Computed values

trigonal Au₂Ca₃As [No. 164] | r2SCAN | mean Bader basin volume (Ca) 13.9 Å³ | mean Bader basin volume (Au) 31.9 Å³ | mean Bader basin volume (As) 36.2 Å³
monoclinic CuMgSe₂O₈ [No. 14] | r²SCAN+U | mean Bader basin volume (Cu) 10.2 Å³ | mean Bader basin volume (Mg) 4.7 Å³ | mean Bader basin volume (Se) 8.0 Å³ | mean Bader basin volume (O) 14.9 Å³
monoclinic PdTa₂Se₆ [No. 12] | r²SCAN+rVV10 | mean Bader basin volume (Pd) 18.6 Å³ | mean Bader basin volume (Ta) 13.1 Å³ | mean Bader basin volume (Se) 26.0 Å³
monoclinic Au₂BaSbAs [No. 11] | r²SCAN+rVV10 | mean Bader basin volume (Ba) 25.8 Å³ | mean Bader basin volume (Au) 24.4 Å³ | mean Bader basin volume (Sb) 26.3 Å³ | mean Bader basin volume (As) 21.5 Å³
monoclinic TlSbC₂O₆ [No. 15] | r²SCAN+rVV10 | mean Bader basin volume (Tl) 29.7 Å³ | mean Bader basin volume (Sb) 18.4 Å³ | mean Bader basin volume (C) 3.3 Å³ | mean Bader basin volume (O) 14.9 Å³
monoclinic Ni₃Ti₄Sc₂N₃ [No. 15] | r2SCAN | mean Bader basin volume (Sc) 10.6 Å³ | mean Bader basin volume (Ti) 9.2 Å³ | mean Bader basin volume (Ni) 18.2 Å³ | mean Bader basin volume (N) 11.8 Å³
Rb4PbU3O12 [Im-3m] | r2SCAN | mean Bader basin volume (Rb) 23.3 Å³ | mean Bader basin volume (Pb) 20.3 Å³ | mean Bader basin volume (U) 14.4 Å³ | mean Bader basin volume (O) 15.2 Å³
cubic Ba₃SiO [No. 221] | r²SCAN+rVV10 | mean Bader basin volume (Ba) 28.4 Å³ | mean Bader basin volume (Si) 51.5 Å³ | mean Bader basin volume (O) 15.1 Å³
orthorhombic VRhSe₄ [No. 31] | r²SCAN+rVV10 | mean Bader basin volume (Rh) 14.7 Å³ | mean Bader basin volume (V) 9.4 Å³ | mean Bader basin volume (Se) 24.5 Å³
Cr2Rh8Pt [C2/m] | r2SCAN | mean Bader basin volume (Cr) 9.8 Å³ | mean Bader basin volume (Rh) 14.5 Å³ | mean Bader basin volume (Pt) 16.0 Å³
tetragonal Sc₃BiTe₂ [No. 139] | r²SCAN+rVV10 | mean Bader basin volume (Bi) 39.8 Å³ | mean Bader basin volume (Sc) 12.6 Å³ | mean Bader basin volume (Te) 38.2 Å³
monoclinic Cr₂Sr₃O₈ [No. 5] | r²SCAN+U | mean Bader basin volume (Sr) 16.4 Å³ | mean Bader basin volume (Cr) 7.4 Å³ | mean Bader basin volume (O) 14.5 Å³